Cr₂GeN (R3̄m); DFT-r2SCAN; net magnetization 0.00 μ_B/atom
RbCa₂GaO₄ (Cmcm); DFT-r2SCAN; density of states effective mass for electrons 0.44 m0; N_C (300 K) 7.3e+18 cm^-3; energy separation between the two lowest conduction bands 0.80 eV; hole mass 3.5 m0; m_h* (DOS) 9.7 m0; effective valence band density of states (300 K) 7.6e+20 cm^-3
Li2CdSn (F-43m); DFT-r2SCAN; real part of the dielectric function at 633 nm 14; absorptive part ε_2 of the complex permittivity for 633 nm light 24
CsTl2PuI6 (P1); DFT-HSE06; calculated minimum direct band gap 2.51 eV
C₆H₈CoO₄ (C2/c); r2SCAN+rVV10; modulus of elasticity in shear 16.0 GPa; modulus of elasticity 41.8 GPa; Poisson's ratio 0.31; mass density 2.00 g/cm³; incompressibility K 33.2 GPa; universal anisotropy index A^U 2.2
La₂Mg₄PdAu (Amm2); DFT-r2SCAN; average volume per atom 24.3 A^3/atom
KTlNpCl₆ (P3̄1c); r2SCAN+U; nearest-neighbour Np–Cl distance 2.62 angstrom; nearest-neighbour K–Cl distance 3.14 angstrom; nearest-neighbour Tl–Cl distance 3.22 angstrom
Cu₂HgGeSe₃S (Cm); HSE06+SOC; conduction-band effective mass along the lightest axis 0.091 m0; largest eigenvalue of the electron effective-mass tensor 0.11 m0; density of states effective mass for electrons 0.089 m0; N_C (300 K) 6.6e+17 cm^-3; hole mass 0.55 m0; hole effective mass along the lightest direction 0.30 m0